{"compound": "HfO2", "space_group": "Pca21, orthorhombic", "system": "(V_O–V_Hf) defect complex, charge -1, spin 1/2, on the O site with 3 Hf at a mean 2.10 Å, about C1 symmetry, nucleus: O with 3 Hf at 2.06 to 2.21 Å and 1 O at 2.22 Å, 2.22 Å from the atom with the most spin", "method": "r²SCAN on HSE06 geometries", "remark": "this charge is never the stable one; the electron may be partly the host's own", "¹⁷O quadrupole coupling constant [MHz]": -4.01, "spin density integrated over the atom's Voronoi cell [electrons]": 0.290}
{"compound": "θ-CuAl2", "system": "Sn_Al", "method": "PBEsol", "remark": "not checked against measurements", "ΔE_f at a hydrostatic volume change ΔV/V_0 = -1.5% [meV]": 86, "ΔE_f at a hydrostatic volume change ΔV/V_0 = +1.5% [meV]": -82, "strain-induced change in formation energy, (001) biaxial strain of -2% [meV]": 133, "strain-induced change in formation energy, (001) biaxial strain of +2% [meV]": -96, "strain-induced shift in formation energy, uniaxial stress along [100], ε = -1% [meV]": 20, "strain-induced shift in formation energy, uniaxial stress along [100], ε = +1% [meV]": -15}
{"compound": "the reaction Rh(CH2CHCH2)3* → Rh(CH2CHCH2)2(CH2CHCH)* + H* on Rh(111) precovered with 3.8 NH per nm²", "system": "1.57 nm² cell", "method": "harmonic transition-state theory on rev-vdW-DF2", "remark": "this method missed its lab check on clean surfaces' barriers; any barrier to entering the layer is left out; may be too fast, as any rise to the separated fragments isn't counted", "log10 of the probability of reaction per impinging gas molecule at 300 °C, provided the layer does not block it": -1.2}
{"compound": "β-Si3N4 (0001) surface with NH2 and NH densities of 6.0 and 6.0 nm⁻², respectively", "system": "reaction Hf-N-H* + BCl3 → Hf-N-BCl2* + HCl (next cycle's ligand exchange; following N-H* + HfCl4 → N-HfCl3* + HCl and then N-HfCl3* + NH3 → N-HfCl2(NH2)* + HCl and then N-HfCl2(NH2)* + NH3 → N-HfCl(NH2)2* + HCl and then N-HfCl(NH2)2* + NH3 → N-Hf(NH2)3* + HCl; the grafted Hf is bonded to one N and two NH2 of the surface), 1.50 nm² slab cell", "method": "RPBE//r²SCAN+rVV10", "remark": "r2SCAN+rVV10 missed its lab check on barriers", "energy barrier measured from an intermediate [eV]": 0.79, "transition state energy with respect to the isolated reactants [eV]": -0.72, "activation energy of the reverse reaction starting from an intermediate [eV]": 1.25, "effective energy barrier including the desorption step (largest climb from any state to any later state) [eV]": 0.89}